Calculations on TiNbGaAl [Pmmm] with DFT-r2SCAN yield a formation energy per atom of -0.4 eV/atom.
Calculations on cubic Sc11Rh4 [Fm-3m, No. 225] with DFT-r2SCAN yield a formation energy per atom of -0.6 eV/atom.
Calculations on tetragonal Pd5PbSi [P4/mmm, No. 123] with DFT-r2SCAN yield a formation energy per atom of -0.5 eV/atom.
Calculations on tetragonal NaBaAgGeS4 [I-4, No. 82] with DFT-r2SCAN yield a formation energy per atom of -1.2 eV/atom.
Calculations on trigonal CsNaNbCl6 [P-31c, No. 163] with r²SCAN+rVV10 yield a formation energy per atom of -1.9 eV/atom.
Calculations on orthorhombic LiCdNp2O8 [Cmm2, No. 35] with r²SCAN+U yield a formation energy per atom of -2.4 eV/atom.
With DFT-r2SCAN, we obtain for NaCoS2 [P-3m1] a formation energy per atom of -0.8 eV/atom.
Calculations on orthorhombic Sr6Ag2Al [Fmmm, No. 69] with DFT-r2SCAN yield a formation energy per atom of -0.1 eV/atom.
Calculations on hexagonal La7Ag3 [P63mc, No. 186] with DFT-r2SCAN yield a formation energy per atom of -0.2 eV/atom.
Calculations on monoclinic Cs2FeAlSe4 [C2, No. 5] with r²SCAN+rVV10 yield a formation energy per atom of -1.1 eV/atom.
Calculations on hexagonal Zr6MnSn2 [P-62m, No. 189] with DFT-r2SCAN yield a formation energy per atom of -0.4 eV/atom.
Calculations on cubic Tl2TiCl6 [Fm-3m, No. 225] with r²SCAN+rVV10 yield a formation energy per atom of -1.7 eV/atom. In the lab, it shows a formation enthalpy of -1330 kJ/mol, or -1.532 eV/atom.
With r²SCAN+rVV10, we obtain for Cs2BeGeSe4 [Fddd] a formation energy per atom of -1.0 eV/atom.
With DFT-r2SCAN, we obtain for LaZrO2N [Pnma] a formation energy per atom of -3.0 eV/atom.
Calculations on monoclinic Ti4W2Ga3C3 [C2/c, No. 15] with DFT-r2SCAN yield a formation energy per atom of -0.7 eV/atom.
With DFT-r2SCAN, we obtain for rhombohedral Ba2ScNbS6 [R-3m, No. 166] a formation energy per atom of -1.9 eV/atom.
Calculations on monoclinic PdPt3Zn [P21/m, No. 11] with DFT-r2SCAN yield a formation energy per atom of -0.2 eV/atom.
Calculations on monoclinic Zr4GeTe4 [C2/m, No. 12] with r²SCAN+rVV10 yield a formation energy per atom of -1.0 eV/atom.
Calculations on rhombohedral Rb2SrMnI6 [R-3, No. 148] with r²SCAN+U+rVV10 yield a formation energy per atom of -1.5 eV/atom.
With DFT-r2SCAN, we obtain for orthorhombic MgGaSb [Pnma, No. 62] a formation energy per atom of -0.2 eV/atom.
Calculations on tetragonal CuCmOS [P4/nmm, No. 129] with DFT-r2SCAN yield a formation energy per atom of -2.1 eV/atom.
Calculations on SrAu4 [I4/mmm] with DFT-r2SCAN yield a formation energy per atom of -0.5 eV/atom.
Calculations on orthorhombic Y3MgN [Cmmm, No. 65] with DFT-r2SCAN yield a formation energy per atom of -0.8 eV/atom.
Calculations on monoclinic Ca4IrPd [C2/c, No. 15] with DFT-r2SCAN yield a formation energy per atom of -0.5 eV/atom.
With r²SCAN+rVV10, we obtain for monoclinic NbIr2Te6 [C2/m, No. 12] a formation energy per atom of -0.3 eV/atom.
With DFT-r2SCAN, we obtain for hexagonal BaMg3In2 [P63/mmc, No. 194] a formation energy per atom of -0.3 eV/atom.
With DFT-r2SCAN, we obtain for monoclinic NiRu3P8 [P2/m, No. 10] a formation energy per atom of -0.6 eV/atom.
With r²SCAN+rVV10, we obtain for orthorhombic Cs2CuCl3F [Immm, No. 71] a formation energy per atom of -1.9 eV/atom.
Calculations on trigonal TiNb3C2P2 [P3m1, No. 156] with DFT-r2SCAN yield a formation energy per atom of -1.0 eV/atom.
With DFT-r2SCAN, we obtain for orthorhombic NbW2Si6 [C222, No. 21] a formation energy per atom of -0.3 eV/atom.
With DFT-r2SCAN, we obtain for orthorhombic PbYCuSe3 [Cmcm, No. 63] a formation energy per atom of -1.2 eV/atom.
With r²SCAN+rVV10, we obtain for trigonal Dy2CBrCl [P3m1, No. 156] a formation energy per atom of -1.7 eV/atom.